Computed values

GGA-PBEsol run on AgZnInSe3 (Cm), (010) surface, 6.2 Å film finished: specific surface energy = 0.37 J/m^2